Calculated properties

Within r2SCAN+rVV10, CaMoO3 (space group Pbcm) is found to have a maximum magnetic moment on an individual atom of 0.84 Bohr magnetons, a magnetization of 0.00 T, a spin polarization ratio at the Fermi energy (absolute value) of 0.00 % and an energy gain of the FM state over the most stable alternative spin configuration of -99 meV per magnetic atom. rhombohedral Mn₈Si (space group R-3) was studied in r²SCAN, where its formation energy per atom equals -0.05 eV atom⁻¹. Within GGA-PBEsol, a (001)-oriented surface of monoclinic CoInPd₁₄Th₄ (space group C2/m) is found to have a work function φ of 4.24 eV. Within r²SCAN, triclinic Co₄GeNb₅ (space group P1) is found to have a magnetization M of 0.00 Bohr magnetons per atom.